DFT results

HfTi3Mn2 in P4/mmm by PBEsol -> volume 14.8 Å³/atom
Ga4AlBN4Bi2 in Cm, monoclinic by r²SCAN+SOC -> volume 16.6 Å³/atom